Simulation summary

r²SCAN gives Pd2PtB (Pnma) a bulk modulus K of 188 GPa.

r²SCAN+rVV10 gives rhombohedral Li$_{3}$GeSe$_{3}$ (R$\bar{3}$) a bulk modulus K of 21 GPa.

r²SCAN predicts that monoclinic Nb$_{2}$HfCa$_{2}$RbCsO$_{10}$ (P2$_{1}$/c) has a bulk modulus K of 68 GPa.

r²SCAN gives KTlLa4O4Te3 (C2/m) a bulk modulus K of 40 GPa.

r²SCAN gives trigonal strontium ruthenium oxide (SrRu$_{2}$O$_{6}$) (P$\bar{3}$1m) a bulk modulus K of 104 GPa.

r²SCAN predicts that BeAl2C2 (R3m) has a bulk modulus K of 177 GPa.

r²SCAN+rVV10 predicts that monoclinic Ba$_{4}$N$_{2}$I (P2/m) has a bulk modulus K of 31 GPa.

r²SCAN+rVV10 gives Ba4NiSe3 (I4/mmm) a bulk modulus K of 37 GPa.